Computed values

| Compound | Case | Theory | Shortest bond length from Mo to the ligand's O [Å] | Longest bond length from Mo to the ligand's O [Å] | Shortest bond length from Mo to oxo [Å] | Longest bond length from Mo to oxo [Å] | Bond length from Mo to water [Å] |
|---|---|---|---|---|---|---|---|
| [MoO$_3$(H$_3$SiO$_4$)$_2$(H$_2$O)]2- (solvent: water) | distorted octahedral, singlet, ligand bound by 2 O, protonated at O ×6; ligand, in any protonation state: silicate | B3LYP-D4/C-PCM with no outer waters | 2.096 | 2.246 | 1.744 | 1.770 | 2.448 |